Simulation summary

Cu (Fm-3m), pair of substitutional rhodium (replacing copper) and interstitial hydrogen atoms, supercell, N_sites = 108
functional: r²SCAN
d(Rh–H) in the lowest-energy structure found: 1.73 Å